Relaxed structures from a DFT study of these cases:
- C on O's site with added H near the interface of amorphous HfO2 on amorphous InGa3Zn2O8
- C on O's site near the interface of amorphous HfO2 on amorphous InGa3Zn2O8

They can include metastable forms and reference structures, such as a clean host or a free molecule. Learned potentials proposed many of the starting structures, and made any amorphous part.

A periodic cell (CGa30HHf40In10O159Zn20, charge +3), relaxed in r2SCAN:
261
Lattice="11 0 0 0 11 0 0 0 25.96" pbc="T T T"
O 6.364 8.377 0.02
Ga 0.905 4.893 0.191
O 0.642 1.373 0.386
Ga 1.895 9.332 0.518
O 4.414 10.912 0.633
O 4.604 5.711 0.743
O 0.596 8.059 0.838
Zn 4.929 1.806 0.927
O 3.517 8.419 0.896
In 9.72 2.44 0.984
O 10.34 5.832 0.958
O 7.774 9.934 1.358
O 1.911 5.603 1.63
Zn 7.382 0.828 1.749
O 7.262 5.827 1.719
Zn 7.184 7.938 1.774
In 9.871 9.797 1.803
O 1.123 10.359 1.887
O 3.258 1.936 2.009
Zn 5.81 4.514 2.026
Ga 1.473 1.299 2.084
Zn 2.769 3.82 2.115
Ga 4.617 9.73 2.068
O 6.316 2.588 2.165
Ga 0.58 6.81 2.29
O 9.138 7.75 2.305
O 9.457 0.86 2.409
O 0.886 3.139 2.449
In 3.577 6.769 2.417
O 9.02 3.694 2.503
Ga 9.002 5.574 2.499
O 5.38 8.072 2.814
O 5.848 0.046 2.94
O 4.183 4.693 3.214
O 1.807 7.837 3.227
O 3.443 10.154 3.437
Zn 4.149 1.022 3.576
Zn 7.684 2.9 3.615
O 10.686 5.799 3.567
Ga 1.595 9.686 3.652
Ga 0.373 4.12 3.93
O 1.234 0.751 3.976
O 10.385 9.609 3.96
O 8.259 6.02 4.259
In 10.149 0.763 4.42
Ga 6.827 10.633 4.407
In 9.151 7.909 4.464
O 3.813 6.819 4.661
Ga 5.63 7.845 4.671
O 7.241 8.899 4.67
O 8.078 0.996 4.839
O 10.345 2.942 4.941
Ga 3.608 4.917 4.963
O 3.711 2.095 5.058
O 1.789 4.624 5.106
O 6.816 3.58 5.161
O 1.762 9.36 5.507
Ga 7.356 5.247 5.613
Ga 2.906 7.992 5.755
O 5.892 0.266 5.876
In 2.006 1.243 5.864
O 6.166 6.585 5.867
Zn 5.194 2.796 6.007
O 4.656 8.71 6.234
O 10.897 0.19 6.435
O 9.802 7.795 6.462
Ga 7.476 1.177 6.629
O 4.256 4.444 6.614
Zn 0.153 9.16 6.55
Ga 10.456 3.299 6.719
Zn 1.614 5.23 6.988
Ga 4.745 10.402 6.989
O 1.076 2.545 7.195
O 2.175 7.149 7.204
O 3.064 0.075 7.267
O 10.729 4.98 7.355
O 8.074 5.329 7.371
O 6.309 2.259 7.53
O 9.065 2.297 7.47
Zn 5.767 7.423 7.497
Ga 9.593 6.402 7.617
O 8.307 10.733 7.573
Ga 9.957 0.592 7.933
Ga 4.162 4.356 8.493
O 0.587 9.376 8.515
In 7.606 3.656 8.563
O 5.622 10.44 8.615
Ga 2.195 10.279 8.678
O 2.42 5.005 8.805
O 4.652 6.517 8.756
Ga 7.33 9.748 8.809
Zn 1.716 2.322 8.921
Ga 2.967 7.138 8.891
O 7.047 7.922 8.947
O 3.737 2.586 9.022
Zn 5.458 1.507 9.235
O 5.797 4.339 9.342
O 3.399 9.014 9.296
O 10.001 7.004 9.373
O 10.252 0.895 9.692
O 1.99 0.564 9.934
Ga 0.391 8.14 9.882
O 7.241 2.188 10.013
In 6.324 6.175 10.092
O 1.793 6.976 10.307
O 8.142 4.938 10.443
O 8.008 10.384 10.389
Ga 8.622 1.116 10.512
O 1.174 3.084 10.612
Ga 1.763 4.957 10.613
H 6.479 8.52 10.632
Ga 4.397 9.905 10.607
O 4.686 0.668 10.835
Ga 9.556 6.019 10.925
Zn 0.558 0.068 11.1
In 3.227 2.184 11.146
O 6.041 9.039 11.337
O 3.359 4.319 11.408
O 0.604 9.112 11.448
O 0.127 5.219 11.559
Zn 7.342 3.377 11.735
O 5.317 6.48 11.834
O 8.805 2.091 12.065
In 10.665 3.035 12.186
O 3.588 9.236 12.218
Ga 7.481 10.107 12.233
C 9.225 7.126 12.537
Ga 1.931 8.339 12.515
Ga 4.57 4.975 12.57
O 0.081 0.908 12.756
O 2.821 1.339 12.937
O 5.96 3.783 12.917
Zn 5.285 8.031 12.937
O 2.235 6.554 13.021
O 8.065 7.408 12.973
O 6.05 0.033 13.124
Zn 9.434 0.04 13.274
O 10.235 7.252 13.308
Zn 3.992 10.84 13.404
O 1.178 3.536 13.614
O 9.643 4.415 13.588
Hf 0.509 5.442 13.812
Hf 1.419 1.542 14.361
O 4.37 5.281 14.403
O 1.932 8.569 14.404
Hf 6.585 0.899 14.81
O 5.05 8.04 14.796
Zn 8.513 6.815 14.905
Hf 3.258 6.972 14.91
O 8.39 0.008 15.059
O 4.964 2.096 15.143
O 7.562 2.713 15.097
Hf 5.868 3.991 15.097
O 2.885 10.935 15.066
O 10.372 2.262 15.208
O 0.335 10.913 15.29
O 1.747 5.688 15.432
O 7.345 5.338 15.507
Hf 9.207 3.934 15.575
O 10.195 5.828 15.561
O 5.473 10.563 15.78
O 2.334 2.298 16.007
O 7.998 8.107 16.148
Hf 1.543 9.538 16.15
Hf 9.749 0.717 16.274
Hf 3.979 0.92 16.542
Hf 6.166 8.834 16.608
O 2.833 7.87 16.719
O 0.026 8.105 16.752
O 0.034 3.961 17.067
O 5.547 4.039 17.094
Hf 0.633 6.178 17.07
O 8.486 4.287 17.526
O 5.459 7.107 17.456
O 2.61 10.576 17.626
O 5.77 1.188 17.704
Hf 1.804 3.161 17.702
O 10.336 10.36 17.688
Hf 6.886 5.61 17.81
Hf 9.203 8.554 17.805
O 7.597 9.857 17.878
O 9.353 1.778 17.953
O 2.242 5.107 18.048
O 3.474 2.102 18.263
O 5.141 9.509 18.32
O 8.256 6.911 18.639
Hf 3.743 8.03 18.564
O 0.89 1.685 18.712
Hf 9.921 3.646 18.833
Hf 5.374 2.903 18.858
O 10.729 5.781 18.876
O 1.687 7.639 19.082
Hf 6.44 10.957 19.312
Hf 10.131 0.461 19.377
Hf 2.715 0.487 19.538
O 6.114 4.843 19.469
O 10.145 8.434 19.628
O 6.991 2.123 19.819
O 3.875 6.471 19.78
Hf 1.785 5.73 19.983
O 4.676 0.916 20.141
O 0.857 3.88 20.091
O 3.218 9.479 20.136
O 8.781 4.578 20.167
O 8.403 10.827 20.21
O 0.842 10.757 20.261
Hf 9.467 6.523 20.432
O 9.831 2.193 20.537
O 4.299 3.449 20.509
Hf 0.968 8.775 20.649
O 6.194 9.779 21.063
O 2.387 1.704 21.215
Hf 7.711 3.246 21.334
Hf 4.799 5.309 21.256
O 0.42 6.766 21.314
O 8.075 7.692 21.33
Hf 0.59 2.437 21.54
O 2.674 5.553 21.786
Hf 4.412 9.047 21.91
Hf 8.148 9.635 21.876
O 6.696 4.877 22.031
O 10.319 9.486 21.996
Hf 4.287 2.022 22.05
O 5.355 7.185 22.081
O 2.347 8.396 22.199
O 9.183 5.662 22.409
O 6.304 2.135 22.516
O 4.192 10.964 22.544
O 4.302 3.986 22.949
Hf 7.307 6.658 22.947
O 8.763 2.843 23.017
O 0.561 3.586 23.123
Hf 1.689 6.731 23.13
O 0.458 1.005 23.233
O 8.723 10.798 23.532
O 7.344 8.664 23.573
Hf 10.722 10.197 23.785
Hf 9.672 4.451 23.937
O 0.381 8.222 24.001
O 4.348 8.927 24.03
O 3.242 1.757 24.089
Hf 7.187 2.168 24.408
O 3.173 6.334 24.436
O 0.366 5.818 24.541
O 5.881 5.933 24.492
Hf 3.967 10.871 24.568
O 6.118 0.311 24.653
Hf 1.325 2.207 24.667
O 8.604 6.415 24.702
Hf 4.217 4.463 24.831
O 1.957 10.321 24.948
O 8.151 3.835 25.215
Hf 7.549 9.978 25.191
Hf 4.73 7.448 25.338
O 5.527 3.001 25.418
Hf 10.234 7.383 25.418
O 10.766 3.515 25.511
O 9.658 9.42 25.528
O 2.413 3.819 25.616
Zn 7.268 5.428 25.823
O 8.248 1.188 25.886

A periodic cell (CGa30HHf40In10O159Zn20, charge -1), relaxed in r2SCAN:
261
Lattice="11 0 0 0 11 0 0 0 25.96" pbc="T T T"
O 6.3 8.44 0.014
Ga 0.921 4.854 0.166
O 0.704 1.341 0.366
Ga 1.84 9.379 0.551
O 4.305 10.992 0.643
O 4.55 5.757 0.736
O 0.511 8.117 0.843
O 10.33 5.843 0.9
O 3.465 8.469 0.905
Zn 4.821 1.88 1.004
In 9.801 2.46 1.101
O 7.766 9.974 1.298
Zn 7.353 0.865 1.712
O 1.867 5.525 1.652
O 7.198 5.865 1.712
Zn 7.105 7.988 1.786
In 9.841 9.8 1.819
O 1.088 10.388 1.938
Ga 1.442 1.3 2.143
O 6.276 2.618 2.124
Zn 5.75 4.569 2.113
Ga 4.531 9.781 2.09
O 3.195 2.032 2.173
Ga 0.53 6.776 2.251
O 9.036 7.763 2.348
O 0.619 3.043 2.366
O 9.392 0.867 2.451
O 8.92 3.741 2.539
In 3.494 6.773 2.477
Ga 8.89 5.629 2.573
Zn 2.658 3.844 2.692
O 5.8 0.056 2.94
O 5.256 8.082 2.86
O 1.727 7.867 3.13
O 4.257 4.899 3.364
O 10.602 5.801 3.53
O 3.371 10.174 3.474
Zn 7.604 2.853 3.644
Zn 4.079 1.008 3.727
Ga 1.529 9.67 3.735
Ga 0.168 4.073 3.88
O 10.319 9.649 3.959
O 1.182 0.765 4.064
O 8.184 6.046 4.332
Ga 6.764 10.665 4.446
In 10.085 0.79 4.515
O 1.901 4.296 4.524
In 9.073 7.958 4.505
Ga 5.479 7.879 4.729
O 7.119 8.9 4.671
O 3.472 6.903 4.841
O 8.001 1.033 4.875
O 10.233 2.962 5.003
O 6.578 3.593 5.041
O 3.647 2.035 5.226
Ga 3.462 5.062 5.151
Ga 7.224 5.178 5.612
O 1.622 9.306 5.577
O 5.875 6.413 5.727
O 5.821 0.296 5.886
In 1.881 1.305 6.018
Zn 5.038 2.944 6.135
Ga 2.769 8.021 6.111
O 4.578 8.696 6.307
O 9.782 7.901 6.431
O 10.809 0.346 6.561
Ga 7.4 1.202 6.735
Zn 0.02 9.338 6.687
Ga 10.374 3.438 6.785
O 4.019 4.546 6.831
Ga 4.723 10.409 7.032
O 10.555 5.206 7.12
O 3.019 0.038 7.34
O 1.012 2.712 7.286
O 7.948 5.135 7.325
O 9.028 2.338 7.507
O 6.238 2.385 7.528
Zn 5.641 7.183 7.455
Ga 9.093 6.62 7.586
O 8.27 10.755 7.585
O 2.088 7.393 7.69
O 7.419 7.689 8.04
Ga 9.808 0.677 8.166
Zn 0.923 5.867 8.197
O 5.724 10.43 8.541
O 0.477 9.729 8.606
Ga 7.402 9.439 8.68
Ga 4.162 4.627 8.755
In 7.64 3.541 8.852
O 4.552 6.66 8.947
Ga 2.22 10.328 8.851
Zn 1.717 2.619 8.993
O 10.236 6.848 9.146
Zn 5.399 1.556 9.171
O 3.701 2.837 9.15
O 5.903 4.555 9.523
Ga 2.851 7.386 9.451
O 2.36 5.439 9.552
O 3.456 9.18 9.581
O 7.261 1.663 9.746
O 8.959 9.233 9.834
O 1.93 0.747 9.933
Ga 10.743 8.62 9.913
O 9.9 0.938 10
O 9.132 4.066 10.254
In 6.279 6.509 10.297
O 6.394 8.845 10.364
Ga 9.539 5.858 10.636
O 1.352 7.803 10.617
Ga 4.878 9.919 10.621
O 1.152 3.112 10.749
O 4.797 0.741 10.819
Ga 8.238 0.872 10.99
Zn 0.477 0.356 11.079
In 3.21 1.99 11.236
Ga 1.816 4.809 11.32
Ga 8.026 8.639 11.376
C 8.068 6.705 11.543
O 0.011 5.346 11.66
O 3.469 4.004 11.788
O 10.963 9.522 11.791
In 10.181 3.109 11.885
O 4.944 6.627 11.989
O 8.007 10.361 12.129
O 4.579 9.487 12.399
O 8.108 1.902 12.536
Ga 1.017 8.042 12.507
Ga 4.73 4.954 12.627
O 10.771 1.216 12.67
Zn 7.806 5.252 12.849
O 2.542 0.946 12.917
O 2.035 6.312 12.854
Zn 9.839 10.514 13.093
O 6.286 4.123 13.162
Zn 5.598 8.066 13.152
O 0.99 3.598 13.33
O 10.544 7.38 13.529
Zn 3.311 10.26 13.527
O 9.371 4.344 13.644
Hf 0.222 5.434 13.814
O 2.015 8.654 14.042
H 7.664 9.269 14.01
Hf 7.167 1.025 14.082
O 7.339 8.36 14.122
Hf 1.23 1.808 14.189
O 4.231 5.157 14.482
Hf 3.091 6.884 14.659
O 8.683 10.727 14.666
O 5.378 1.943 14.826
Zn 9.063 7.36 14.784
O 4.826 7.874 14.962
O 0.409 0.001 15.198
Hf 5.667 3.935 15.169
O 6.069 10.527 15.219
O 10.526 2.395 15.285
O 1.625 5.629 15.326
O 3.107 10.617 15.446
O 8 2.153 15.461
O 2.455 2.518 15.604
O 7.304 4.993 15.625
O 10.123 5.756 15.641
Hf 9.179 3.924 15.803
Hf 9.668 0.794 16.068
Hf 1.463 9.514 16.13
Hf 4.673 0.566 16.276
Hf 6.243 8.684 16.255
O 7.995 7.534 16.419
O 2.582 7.656 16.569
O 10.895 8.048 16.691
O 0.13 3.973 17.118
Hf 0.726 6.185 17.052
O 5.399 4.02 17.153
Hf 1.988 3.071 17.387
O 4.84 9.754 17.505
O 10.114 10.336 17.489
O 6.093 1.18 17.649
O 5.503 7.205 17.555
O 8.552 4.308 17.71
Hf 6.949 5.657 17.772
O 3.612 1.82 17.913
O 9.52 1.829 17.869
Hf 9.132 8.456 17.869
O 7.463 9.648 17.851
O 2.185 10.034 17.88
O 2.322 4.984 18.004
Hf 3.688 8.113 18.335
O 1.092 1.631 18.525
Hf 5.402 2.817 18.817
Hf 10.122 3.625 18.903
O 10.808 5.756 18.901
O 8.243 6.822 18.868
O 1.709 7.564 19.031
Hf 10.278 0.435 19.177
Hf 6.627 0.004 19.256
Hf 2.808 0.421 19.328
O 6.237 4.738 19.467
O 10.185 8.4 19.607
O 3.91 6.49 19.661
O 7.07 2.089 19.815
Hf 1.865 5.673 19.922
O 4.781 0.916 19.987
O 3.492 9.44 20.013
O 8.544 10.783 20.078
O 0.916 3.845 20.194
O 0.913 10.744 20.206
O 8.995 4.491 20.338
O 10.018 2.055 20.433
O 4.292 3.435 20.426
Hf 9.52 6.473 20.504
Hf 0.988 8.757 20.564
O 6.283 9.771 20.908
O 2.487 1.572 21.084
Hf 4.826 5.348 21.141
Hf 7.638 3.318 21.3
O 0.475 6.75 21.306
O 8.177 7.712 21.401
Hf 0.691 2.282 21.494
O 2.749 5.591 21.738
Hf 4.496 9.054 21.835
Hf 8.218 9.659 21.821
Hf 4.301 2.014 22.007
O 6.695 4.945 22.024
O 5.38 7.196 22.002
O 10.38 9.466 21.966
O 2.394 8.43 22.088
O 6.298 2.148 22.506
O 4.336 10.961 22.513
O 9.178 5.736 22.553
O 8.765 2.799 22.904
O 4.312 3.973 22.9
Hf 7.286 6.724 22.996
O 0.573 3.478 23.075
Hf 1.725 6.769 23.077
O 0.521 0.946 23.202
O 7.187 8.787 23.46
O 8.767 10.775 23.491
Hf 9.758 4.32 23.824
Hf 10.775 10.165 23.773
O 3.243 1.704 23.995
O 0.451 8.214 23.978
O 4.311 8.912 24.004
Hf 7.16 2.228 24.417
O 3.165 6.356 24.408
O 0.367 5.786 24.473
O 5.845 5.984 24.485
Hf 3.993 10.846 24.548
O 6.136 0.331 24.699
Hf 1.352 2.172 24.66
Hf 4.214 4.493 24.785
O 8.452 6.776 24.796
O 1.954 10.31 24.936
O 8.098 3.989 25.002
Hf 7.565 9.968 25.137
O 5.487 3.013 25.404
Hf 10.255 7.356 25.371
Hf 4.672 7.466 25.387
O 10.741 3.485 25.499
O 2.391 3.828 25.45
O 9.678 9.441 25.488
Zn 7.29 5.517 25.815
O 8.277 1.327 25.875

A periodic cell (CGa30HHf40In10O159Zn20, charge -1), relaxed in r2SCAN:
261
Lattice="11 0 0 0 11 0 0 0 25.96" pbc="T T T"
O 6.279 8.444 0.018
Ga 0.929 4.856 0.145
O 0.71 1.339 0.363
Ga 1.836 9.384 0.533
O 4.294 10.993 0.641
O 4.546 5.759 0.75
O 0.501 8.124 0.834
O 10.322 5.844 0.892
O 3.454 8.464 0.906
Zn 4.822 1.879 0.988
In 9.816 2.458 1.092
O 7.77 9.967 1.286
O 1.859 5.519 1.646
Zn 7.356 0.858 1.686
O 7.2 5.858 1.698
Zn 7.104 7.982 1.772
In 9.844 9.794 1.8
O 1.094 10.383 1.934
Ga 1.451 1.291 2.131
O 6.272 2.621 2.12
Zn 5.729 4.573 2.075
Ga 4.523 9.769 2.075
O 3.2 2.029 2.17
Ga 0.525 6.775 2.236
O 9.034 7.76 2.343
O 9.396 0.86 2.445
O 0.626 3.033 2.363
O 8.943 3.74 2.546
Ga 8.896 5.631 2.548
In 3.488 6.765 2.475
Zn 2.65 3.838 2.689
O 5.801 0.047 2.918
O 5.248 8.072 2.864
O 1.722 7.857 3.131
O 4.248 4.889 3.372
O 10.602 5.804 3.527
O 3.376 10.16 3.474
Zn 7.596 2.859 3.619
Zn 4.082 0.996 3.707
Ga 1.531 9.661 3.73
Ga 0.152 4.066 3.861
O 10.329 9.636 3.952
O 1.187 0.753 4.059
O 8.183 6.046 4.314
Ga 6.764 10.641 4.415
In 10.088 0.779 4.497
O 1.884 4.274 4.533
In 9.085 7.948 4.497
Ga 5.475 7.873 4.727
O 7.122 8.882 4.671
O 8.003 1.001 4.869
O 3.449 6.884 4.86
O 10.243 2.95 5.003
O 6.596 3.575 5.051
O 3.651 2.006 5.221
Ga 3.442 5.045 5.153
Ga 7.216 5.183 5.579
O 1.63 9.31 5.586
O 5.862 6.405 5.727
O 5.816 0.257 5.864
In 1.884 1.281 6.008
Zn 5.038 2.931 6.106
Ga 2.759 8.008 6.123
O 4.57 8.678 6.316
O 9.791 7.883 6.435
O 10.798 0.33 6.545
Ga 7.392 1.141 6.707
Zn 0.026 9.329 6.695
Ga 10.411 3.408 6.778
O 4.004 4.511 6.836
Ga 4.716 10.391 7.029
O 10.53 5.163 7.205
O 1.029 2.665 7.311
O 7.929 5.152 7.299
O 3.023 0.049 7.375
O 6.225 2.328 7.501
O 9.039 2.335 7.511
Zn 5.634 7.169 7.46
Ga 9.078 6.629 7.604
O 8.273 10.739 7.611
O 2.063 7.407 7.71
O 7.41 7.682 8.061
Ga 9.818 0.661 8.156
Zn 0.918 5.879 8.206
O 5.744 10.432 8.522
O 0.459 9.786 8.633
In 7.579 3.549 8.726
Ga 7.399 9.425 8.719
Ga 4.135 4.615 8.756
O 4.521 6.647 8.941
Ga 2.22 10.344 8.887
Zn 1.746 2.562 9.035
Zn 5.449 1.469 9.154
O 3.711 2.813 9.215
O 10.218 6.889 9.166
O 5.899 4.56 9.483
Ga 2.833 7.378 9.48
O 2.336 5.407 9.556
O 3.461 9.179 9.572
O 7.268 1.768 9.784
H 10.098 3.782 9.815
Ga 10.724 8.669 9.948
O 8.914 9.235 9.912
O 1.992 0.756 10.026
O 9.887 0.915 9.991
O 9.221 4.114 10.121
In 6.241 6.501 10.31
O 6.361 8.829 10.388
O 0.754 3.195 10.563
O 1.352 7.834 10.62
Ga 9.544 5.981 10.703
Ga 4.839 9.858 10.69
O 4.927 0.682 10.852
Ga 8.237 0.881 10.975
Zn 0.462 0.396 11.086
In 3.381 1.927 11.283
Ga 1.671 4.693 11.269
Ga 7.949 8.659 11.477
C 8.013 6.697 11.571
O 10.995 5.45 11.684
O 3.336 3.961 11.793
O 10.951 9.524 11.786
O 4.863 6.621 11.942
In 10.085 3.038 12.16
O 7.942 10.422 12.161
O 4.479 9.413 12.428
O 8.202 1.935 12.526
Ga 1.024 8.06 12.532
Ga 4.596 4.973 12.621
O 10.829 1.139 12.732
O 2.017 6.386 12.919
O 2.639 0.983 12.965
Zn 7.69 5.327 12.962
O 6.181 4.136 13.095
Zn 9.825 10.444 13.109
O 0.956 3.615 13.248
Zn 5.586 8.02 13.175
O 10.517 7.408 13.538
O 9.332 4.407 13.641
Zn 3.316 10.236 13.636
Hf 0.227 5.491 13.841
Hf 7.228 0.93 14.091
O 1.944 8.71 14.11
Hf 1.292 1.831 14.209
O 7.219 8.175 14.179
O 4.213 5.202 14.483
Zn 8.925 7.394 14.641
Hf 3.064 6.93 14.702
O 8.768 10.707 14.701
O 5.434 1.926 14.81
O 4.719 7.995 14.98
Hf 5.639 3.925 15.139
O 0.509 0.097 15.239
O 10.553 2.456 15.236
O 6.106 10.532 15.223
O 1.631 5.61 15.346
O 8.055 2.115 15.432
O 7.305 4.958 15.542
O 3.141 10.619 15.537
O 2.491 2.61 15.587
O 10.14 5.745 15.64
Hf 9.173 3.94 15.803
Hf 9.736 0.829 16.061
Hf 6.363 8.641 16.091
Hf 1.412 9.531 16.197
Hf 4.726 0.57 16.305
O 8.053 7.44 16.443
O 2.566 7.661 16.609
O 10.917 8.035 16.702
O 0.147 3.965 17.142
O 5.421 4.053 17.125
Hf 0.731 6.176 17.061
Hf 2.015 3.087 17.399
O 5.532 7.262 17.487
O 10.242 10.336 17.453
O 6.166 1.256 17.619
O 8.548 4.328 17.698
Hf 6.961 5.709 17.74
O 7.533 9.66 17.706
O 4.928 9.898 17.701
Hf 9.164 8.445 17.845
O 3.65 1.834 17.888
O 9.54 1.827 17.866
O 2.216 9.99 17.925
O 2.342 4.989 18.021
Hf 3.721 8.156 18.33
O 1.133 1.623 18.51
Hf 5.442 2.848 18.802
Hf 10.121 3.628 18.906
O 10.812 5.76 18.907
O 8.248 6.847 18.886
O 1.731 7.565 19.048
Hf 6.564 10.928 19.131
Hf 10.266 0.414 19.175
Hf 2.835 0.427 19.311
O 6.231 4.794 19.437
O 3.946 6.537 19.644
O 10.213 8.41 19.594
O 7.076 2.115 19.821
Hf 1.876 5.683 19.923
O 4.797 0.929 19.967
O 8.51 10.738 19.992
O 3.458 9.447 20.054
O 0.919 3.844 20.191
O 0.913 10.77 20.211
O 9.006 4.501 20.347
O 10.024 2.043 20.423
O 4.312 3.448 20.408
Hf 9.531 6.487 20.504
Hf 1.022 8.776 20.55
O 6.263 9.741 20.851
O 2.512 1.57 21.078
Hf 4.853 5.365 21.102
Hf 7.656 3.309 21.301
O 0.485 6.76 21.307
O 8.189 7.721 21.41
Hf 0.71 2.262 21.472
O 2.774 5.613 21.725
Hf 4.505 9.054 21.835
Hf 8.188 9.672 21.779
O 10.36 9.489 21.937
Hf 4.328 2.014 21.98
O 6.707 4.95 22.008
O 5.385 7.193 22.007
O 2.392 8.444 22.11
O 6.315 2.152 22.518
O 4.376 10.964 22.513
O 9.184 5.747 22.574
O 8.788 2.776 22.9
O 4.32 3.964 22.882
Hf 7.28 6.731 22.99
O 0.599 3.465 23.058
Hf 1.728 6.779 23.065
O 0.52 0.942 23.192
O 7.136 8.805 23.425
O 8.742 10.771 23.47
Hf 10.751 10.168 23.742
Hf 9.785 4.299 23.796
O 3.254 1.703 23.986
O 0.435 8.22 23.961
O 4.301 8.912 24.009
Hf 7.173 2.235 24.419
O 3.159 6.345 24.41
O 0.368 5.79 24.468
O 5.839 5.98 24.485
Hf 4.001 10.849 24.541
Hf 1.364 2.159 24.648
O 6.147 0.338 24.724
Hf 4.215 4.485 24.754
O 8.419 6.851 24.806
O 1.961 10.321 24.927
O 8.111 4.011 24.972
Hf 7.556 9.944 25.113
O 5.497 3.022 25.405
O 2.398 3.821 25.442
Hf 10.248 7.361 25.355
Hf 4.659 7.459 25.381
O 10.751 3.483 25.487
O 9.674 9.451 25.473
Zn 7.301 5.528 25.797
O 8.295 1.354 25.883
